According to r2SCAN meta-GGA, Hf1 O6 Sn1 Sr2 (P4/mmm, No. 123) (at a pressure of 6 GPa) has a computed smallest valence-to-conduction band gap at the same k-point of 4.914 eV.
According to GFN1-xTB (tight binding), As1 Ga3 P2 (Imm2, No. 44) has an elastic Debye temperature θD of 340.9 K.